Calculated properties

Q: What does HSE06 give for defect complex of an oxygen vacancy and an added hydrogen atom near the a-HfO₂/a-SiO₂ heterointerface (z = 2.0 Å into amorphous HfO₂, with z = 0 at interface 1) (remark: one site in one model; the passivant doesn't stay bonded at the defect; a nearby site is lower; a lower state of another sort isn't counted; includes a wider rearrangement of the stack; this method missed its lab check)?
A: The (+3/+1) charge transition level above the a-HfO₂ VBM is 2.60 eV.